First-principles data

Al1 As3 B2 (Cmcm) by PET-MAD-S 1.6 (machine-learned potential) (remark: doubtful: it includes the strain energy of another functional's geometry) -> enthalpy of formation 0.28 eV atom⁻¹
Ge1 Ni2 Pt2 Si3 (Pm) by DFT-PBE (remark: doubtful: it includes the strain energy of another functional's geometry) -> enthalpy of formation -0.51 eV atom⁻¹
In1 Se4 V1 (P2₁/c), spins ferromagnetic by DFT-PBEsol -> enthalpy of formation -0.44 eV atom⁻¹
Al2 K2 O3 S1 (R3̄m) by DFT-r2SCAN (remark: doubtful: it includes the strain energy of another functional's geometry) -> enthalpy of formation -2.44 eV atom⁻¹
Ag1 Al1 Mn2 (P4/mmm), spins ferromagnetic by DFT-r2SCAN (remark: doubtful: it includes the strain energy of another functional's geometry) -> enthalpy of formation 0.03 eV atom⁻¹
EuSrGd4O8 (Pmc21) by PBE+U -> enthalpy of formation -3.62 eV atom⁻¹
AuCuSbBi (P3m1) by PET-OMat-S (machine-learned potential) -> enthalpy of formation 0.00 eV atom⁻¹
Al1 C1 P1 W1 (P3m1) by DFT-PBEsol -> enthalpy of formation 0.23 eV atom⁻¹